DFT results

RPBE predicts that S substituting for Ru at the Σ5 (210)[001] symmetric tilt grain boundary in CsCl-type RuAl (one solute atom per 1.19 nm²) (remark: not checked against measurements) has a min E_seg vs. substitutional solute in bulk RuAl (E_seg < 0: segregation favored) of -1.90 eV.